DFT results

Sr6BiSb2P (P21/c) was studied in r2SCAN+rVV10, where its quadrupole coupling size (Sb) equals 84.1 MHz, its highest NQR line (Sb) equals 23.8 MHz, its field gradient Vzz (P) equals 1.91 ×10²¹ V/m² and its field gradient's asymmetry (P) equals 0.83.
SrNiPdBi2 (P21/m) was studied in r²SCAN, where its quadrupole coupling size (Ni) equals 2.85 MHz, its highest NQR line (Ni) equals 1.43 MHz, its field gradient Vzz (Pd) equals 1.52 ×10²¹ V/m², its field gradient's asymmetry (Pd) equals 0.87, its quadrupole coupling size (Pd) equals 24.2 MHz and its highest NQR line (Pd) equals 6.55 MHz.